Calculated properties

1. C vacancy near the interface of SiO2 on 4H-SiC(11-20), in 4H-SiC, d = 5.3 Å from interface 2, site CN = 4 (Si): HSE (remark: one site in one model; this method missed its lab check) transition level above valence band of amorphous SiO2 (+1/0) 3.72 eV, transition level below conduction band of amorphous SiO2 (+1/0) 3.75 eV, transition level above valence band of 4H-SiC (0/-2) 2.79 eV, transition level below conduction band of 4H-SiC (0/-2) 0.34 eV, transition level above valence band of amorphous SiO2 (0/-2) 4.92 eV, transition level below conduction band of amorphous SiO2 (0/-2) 2.55 eV